Calculated properties

crystal  system  functional  remark  result
Ta_6 on unpassivated Si(100) p(2×2) (buckled-dimer reconstruction)  unreacted adsorbed state  r2SCAN+rVV10  this method missed its lab check; an atom lies within the surface; a larger cell may hold a lower, longer shape; rests on an intact structure that is metastable against reacting with the surface; the flat form isn't level  energy of the heaped or upright form less the flat-lying form 0.50 eV
TiN(111), with a full layer of O in the places of the next N, and H on one O in three  reaction O-H* + MoO2Cl2 → O-MoO2Cl* + HCl, 0.93 nm² cell  r2SCAN+rVV10  -  final-state (FS) bond length of the new Mo–O bond 1.91 Å
the aqueous cleavage of the B-O bond of [B(OH)3-OH]⁻ by H2O2 (keeping its O-O bond)  3 further explicit waters, etchant at 1 mol/L, dissociative path  ωB97M-V/SMD//B3LYP-D4  this method missed its lab check  electronic energy ΔE of the prereaction complex referenced to the free reactants -57.9 kJ mol⁻¹; electronic energy of the first transition state relative to the separated reactants (B-O breaks and H transfer) -7.8 kJ/mol; electronic energy of the intermediate relative to the separated reactants (with the bond broken and nothing in its place) -38.5 kJ/mol; electronic energy change from the separated reactants to the second transition state, in which a new B–O bond is formed -17.4 kJ mol⁻¹; Eel(product complex) − Eel(separated reactants) -62.2 kJ mol⁻¹
gas-phase reaction V(tBu)4 → VH(tBu)3 + Me2C=CH2  -  transition-state theory on PBE0-D3(BJ)  not checked against measurements  log10 of the high-pressure-limit rate constant in s⁻¹ at 200 °C -3.4; log10 of the high-pressure-limit rate constant in s⁻¹ at 300 °C -0.7; log10 of the high-pressure-limit rate constant in s⁻¹ at 400 °C 1.2
Si(001)–SiO2 interface model 4  O atom (bonded to 2 Si at 1.63 to 1.64 Å with an angle of 127°; 7.4 Å into the amorphous SiO2 from the interface) in a stack  HSE06 hybrid DFT  one small model of the interface  IAO atomic charge of oxygen in the electronic ground state -0.92 e
amorphous In-Ga-Zn oxide (In:Ga:Zn = 4:2:3)  O atom (bonded to 1 Ga and 3 Zn; 3.40 Å from the defect) at an O vacancy holding one H (charge -1; as H on metal; the missing O was bonded to 3 In; nearest metals In at 1.4 Å, In at 2.1 Å, In at 2.3 Å, Zn at 2.9 Å and Zn at 3.3 Å)  r2SCAN meta-GGA  such values missed their lab check; a learned potential made the glass; it may ionize in a larger cell; metals trap two of the electrons, and in HSE06 such forms are almost never as stable as charge +1  ¹⁷O NMR quadrupolar coupling parameter C_Q -3.79 MHz; quadrupolar asymmetry parameter ηQ 0.57
MoOBr/Mo3Si(110) (Si-terminated)  -  detailed balance with unit sticking on optB88-vdW//rev-vdW-DF2  the same calculation in rev-vdW-DF2 missed its lab check on binding energies  log10 of the desorption rate constant in s⁻¹ at 200 °C -35.5; log10 of the desorption rate constant in s⁻¹ at 300 °C -26.1; log10 of the desorption rate constant in s⁻¹ at 400 °C -19.5
the reaction MoO2(NH)Cl2* + H* → MoO2(NH)Cl* + HCl* on Mo/N-terminated β-Mo2N(001)  -  rev-vdW-DF2  this method missed its lab check; only an estimate, as no saddle converged  activation barrier with respect to the separately adsorbed reactants 2.06 eV
dissociative attachment process e + SnH2Cl → H⁻ + SnHCl in the gas phase  -  CCSD(T)//ωB97X-D3(BJ)  not checked against measurements  0 K thermochemical threshold energy 0.83 eV
zinc blende Ge0.5Si0.5  Ru substitutional on Si (RuSi)  HSE06 hybrid DFT  a further charge may be stable; a charge may not be stable  highest thermodynamically stable charge state 0.00 e; q_min (lowest stable charge state) -1 e
free-standing (110) slab of tetragonal (P42/nmc) HfO2 with 2 cation layers  Miller indices referred to a 3.6 × 3.6 × 5.2 Å cell, 2 H2O adsorbed per 26 Å² surface cell on each side  one-shot HSE06 on r2SCAN+rVV10 orbitals and geometries  not checked against measurements; sensitive to the arrangement of H; the k-mesh can miss a band edge  energy from the valence band maximum to the vacuum level (average of both surfaces) 6.31 eV; electron affinity χ (two-surface average) 0.72 eV; calculated bandgap energy (counting any surface states) 5.59 eV
the gas-phase abstraction GeH4 + CH3 → GeH3 + CH4  -  ωB97X-D3(BJ)  -  ΔrS(298 K, 1 bar) 3.3 J/(mol K); ΔZPE of reaction 14.4 kJ mol⁻¹